DFT results

Crystal & Space group & System & Functional & Remark & Direct multiphonon capture cross-section at 300 K (electron capture at charge +1) [cm²] \\
\hline
monoclinic HfO$_2$ & P2$_1$/c, monoclinic & interstitial cobalt atom (Co$_{\mathrm{i}}$), net spin 2 μB at charge +1 and 1 μB at charge 0, in a metastable form at charge +1 & r2SCAN + one-dimensional multiphonon theory with HSE06 coupling & near or past the s-wave limit, so it only shows fast capture; such values missed their lab check badly, and real capture can be far faster & 1.4e-13 \\